We ran r2SCAN+rVV10 on a gain peak (mostly the antisymmetric deformation of CH3 bonded to Si) in the infrared difference spectrum (after less before, reacting groups only, field normal to the surface, 20 cm-1 line width) of the step Si-H* + SiMe3(NMe2) → Si-SiMe3* + HNMe2 on Si(110) with a full monolayer of H in on-top sites (lateral cell size 1.3 nm²) (remark: not checked against measurements; the product may have lower forms) and found that its infrared intensity gained (per cell, as that of one line of the same height) is 3.7 km/mol.